Simulation summary

An O atom (bonded to 2 In and 1 Ga; 2.82 Å from the defect) at an O vacancy holding one H (charge -1; as H on metal; the missing O was bonded to 2 In and 1 Ga; nearest metals Ga at 1.6 Å, In at 2.3 Å, Ga at 3.3 Å, In at 3.6 Å and In at 3.7 Å) in amorphous InGaZnO4 of low density (4.75 g/cm³) was studied in HSE06 on r2SCAN geometries (remark: such values missed their lab check; a learned potential made the glass; metals trap two of the electrons, and in HSE06 such forms are almost never as stable as charge +1), where its C_Q (e²qQ/h) of ¹⁷O equals 5.41 MHz.